BaCa(OH)$_2$Cl$_2$ [P3m1] by DFT (r2SCAN) => formation energy from the elements -2.29 eV per atom
LaZnInS3 [Pnma] by DFT (r2SCAN) => formation energy from the elements -1.39 eV per atom